DFT results

Calculations on a neutral K atom interacting with a neutral W atom in vacuum (lowest state found, positive when the dipole vector (− to +) points toward W) with scalar-relativistic r²SCAN yield a μ at 2.2 Å separation of -6.08 D, a μ at 2.4 Å separation of -6.36 D, a μ at 2.6 Å separation of -6.70 D and a μ at 2.8 Å separation of -6.93 D.